Computed values

Q: What does r²SCAN+rVV10 with HSE06 band edges give for W(110)/AlF3(01−12)?
A: The electron injection barrier is 2.33 eV.

Q: What does r²SCAN+rVV10 with HSE06 band edges give for Cmcm ZrSi2(021)/P63/mmc Mg3BN3(10-10) (remark: this method failed a lab check: a barrier's change between two metals on one substrate)?
A: The electron injection barrier is 1.62 eV and the hole injection barrier is 0.96 eV.

Q: What does r²SCAN+rVV10 give for Fm-3m GdSb(100) on P63/m Nb3S4(10-10)?
A: The work of separation is 1.18 J m⁻², the shortest distance across the interface is 2.78 Å and the work function difference (GdSb minus Nb3S4) is 0.45 eV.

Q: What does r²SCAN+rVV10 with HSE06 band edges give for a Fm-3m CaF2(111)/Pnma SrGd2O4(001) stack (remark: 4f levels left out)?
A: The valence band lineup (CaF2 measured from SrGd2O4) is -3.33 eV and the conduction band lineup (CaF2 measured from SrGd2O4) is 1.08 eV.

Task: estimate the r²SCAN with HSE06 band edges result for Ta2Si/AlN(0001) (remark: this method failed its lab check).
Answer: electron injection barrier 2.06 eV and hole injection barrier 3.54 eV

Task: estimate the r²SCAN with HSE06 band edges result for ScPd on CdS(0001) (remark: this method failed its lab check).
Answer: electron injection barrier -0.51 eV and hole injection barrier 2.67 eV

Task: estimate the r²SCAN+rVV10 result for I41/amd YSi2(001) on P6/mmm VB2(10-11).
Answer: work of separation 2.41 J m⁻², shortest distance across the interface 2.03 Å and work function difference (YSi2 minus VB2) -0.22 eV

Task: estimate the r2SCAN result for a-ZrO2 with a crystalline NiRe metal gate, interfacial oxygen 2 nm⁻² (remark: a learned potential made the glass; this method failed its lab check).
Answer: eWF 4.352 eV

Q: What does r²SCAN with HSE06 band edges give for crystalline TiAlC2 on amorphous ZrO2 (remark: a learned potential made the glass; doubtful)?
A: The hole injection barrier is 4.25 eV.

Task: estimate the r²SCAN with HSE06 band edges result for a-HfSiO4 with a crystalline Ta3MoC4 metal gate (remark: a learned potential made the glass; doubtful).
Answer: hole injection barrier 4.058 eV

Task: estimate the r²SCAN+rVV10 result for P-3m1 CaZn2P2(0001) on P2/c MgWO4(010).
Answer: work of separation 0.51 J m⁻², shortest distance across the interface 2.22 Å and interface dipole potential step ΔV 0.87 eV

Task: estimate the r²SCAN+rVV10 result for Pm-3m Cu3Au(111) on P63/mmc Sc2O2S(0001) (remark: this method failed a lab check: work of separation).
Answer: work of separation 0.75 J m⁻²

Task: estimate the r2SCAN result for Ti3AlC2 on AlN(000-1).
Answer: interfacial energy per unit area (γ_int) 0.02 J m⁻²

Task: estimate the r²SCAN+rVV10 with HSE06 band edges result for R-3m Sr3P2O8(0001) on P-4m2 InGaSb2(100) [zincblende (110)].
Answer: valence band lineup (Sr3P2O8 measured from InGaSb2) -0.99 eV and conduction band lineup (Sr3P2O8 measured from InGaSb2) 6.43 eV

Task: estimate the r²SCAN+rVV10 result for the P-3m1 SiTe2(01-11)/Fm-3m CaO(100) interface.
Answer: shortest distance across the interface 3.25 Å and interface dipole potential step ΔV 0.30 eV

Q: What does r²SCAN+rVV10 give for the Fm-3m Ir(100)/Pna21 CdP2(100) interface (remark: this method failed a lab check: work of separation)?
A: The work of separation is 2.73 J m⁻².

Task: estimate the r²SCAN+rVV10 result for the P-4m2 AlInAs2(100) [zincblende (110)]/Fd-3m Gd2Ti2O7(110) interface.
Answer: work of separation 0.48 J m⁻², shortest distance across the interface 1.76 Å and interface dipole potential step ΔV 0.83 eV

Task: estimate the r²SCAN+rVV10 result for the P-6m2 NbN(10-10)/P63/mmc AuSn(10-10) interface.
Answer: work of separation 0.88 J m⁻², shortest distance across the interface 2.22 Å and work function difference (NbN minus AuSn) 1.18 eV

Q: What does r²SCAN+rVV10 with HSE06 band edges give for a Pnma Mg2SiO4(101)/Imma Zn2SnO4(101) [spinel (111)] stack?
A: The valence band lineup (Mg2SiO4 measured from Zn2SnO4) is -0.68 eV and the conduction band lineup (Mg2SiO4 measured from Zn2SnO4) is 3.29 eV.

Q: What does r²SCAN+rVV10 with HSE06 band edges give for P63/mmc Hf2S(0001)/Ia-3 Dy2O3(110) (remark: this method failed a lab check: a barrier's change between two metals on one substrate; 4f levels left out)?
A: The electron injection barrier is 0.78 eV and the hole injection barrier is 4.72 eV.

Q: What does r²SCAN with hybrid band edges give for a 1L-WS2 channel with an a-Nb0.8Ti0.2O2.4 dielectric (remark: a learned potential made the glass; this method failed its lab check)?
A: The conduction band lineup (Nb0.8Ti0.2O2.4 measured from WS2) is -0.095 eV and the valence band lineup (WS2 measured from Nb0.8Ti0.2O2.4) is 3.30 eV.

Q: What does r²SCAN+rVV10 give for the Pnma Cr3C(010)/P-3m1 La2O3(0001) interface (remark: this method failed a lab check: work of separation)?
A: The work of separation is 2.53 J m⁻².

Task: estimate the r²SCAN+rVV10 with HSE06 band edges result for P-6m2 InSe(0001) on I4/mmm Sm2O2Te(101) (remark: 4f levels left out).
Answer: valence band lineup (InSe measured from Sm2O2Te) -1.55 eV and conduction band lineup (InSe measured from Sm2O2Te) -2.47 eV

Q: What does r²SCAN+rVV10 give for the R-3c Fe2O3(0001)/R-3c Cr2O3(0001) interface?
A: The work of separation is 3.59 J m⁻², the shortest distance across the interface is 2.04 Å and the interface dipole potential step ΔV is -0.91 eV.

Task: estimate the r2SCAN result for ErPt2/6H-SiC(0001).
Answer: interfacial energy per unit area (γ_int) 1.25 J m⁻²

Task: estimate the r²SCAN+rVV10 result for Al3Sc(111) on ZrSi2(001) (C49 structure).
Answer: work of separation 2.27 J m⁻², work of adhesion (capped at twice the metal surface energy) 2.27 J m⁻², θ_c 59 degrees and interfacial spacing d 2.16 Å

Task: estimate the r²SCAN+rVV10 result for Pm-3m FeNi3(111) on Fd-3m MgCu2(111).
Answer: work of separation 3.76 J m⁻², shortest distance across the interface 2.47 Å and work function difference (FeNi3 minus MgCu2) 0.68 eV

Task: estimate the r²SCAN+rVV10 result for Pd(001)/ReB2(10−10).
Answer: interfacial spacing d 1.88 Å

Q: What does r²SCAN+rVV10 give for the I4/mmm NbPd3(101)/Cmcm CaPtO3(010) interface (remark: this method failed a lab check: work of separation)?
A: The work of separation is 5.72 J m⁻².

Task: estimate the r2SCAN result for a-HfO2 with a crystalline MoZrC2 metal gate, interfacial oxygen 2 nm⁻² (remark: a learned potential made the glass; this method failed its lab check).
Answer: eWF 3.859 eV

Q: What does r²SCAN with HSE06 band edges give for ScSe/AlGaN2(0001) (remark: this method failed its lab check)?
A: The electron injection barrier is 1.23 eV and the hole injection barrier is 2.96 eV.

Task: estimate the r²SCAN+rVV10 result for Au(111)/tetragonal zirconia-type HfO2(101).
Answer: interfacial spacing d 2.35 Å